{"formula": "Mo(110) surface with a 1/2 ML (2×1) oxygen overlayer in threefold sites", "case": "surface Mo atom (bonded to H, O and 10 Mo; 1.1 Å below the adsorbate-free surface's top heavy atom) beside the adsorbed product of the step NH3 → NH2* + H* (NH3 dissociates at a bond to H), coverage 0.89 per nm²", "xc": "r2SCAN on r2SCAN+rVV10 geometries", "remark": "the product may have lower forms", "ground-state partial charge on Mo from Bader analysis [e]": 0.52, "Mo Bader charge (core-hole state, incl. hole charge) [e]": 0.07}